DFT results

| Compound | Symmetry | System | Theory | Remark | EA [eV] |
|---|---|---|---|---|---|
| ordered In0.5Ga0.5S0.5Te0.5 | P-3m1, No. 164 | 2D sheet, 3 layers | OFR2 | doubtful | 4.94 |